According to r²SCAN, the (101) facet of CaPd$_{2}$As$_{2}$ (I4/mmm, No. 139) (outermost layer half a plane of Ca, subsurface Pd) has a tensile surface stress τ averaged over in-plane directions of 0.6 N/m.
According to r²SCAN, the (01-12) surface of kagome Fe3Sn2 (R-3m) (ending in Sn over 2 Fe) has a tensile surface stress τ averaged over in-plane directions of 1.3 N/m.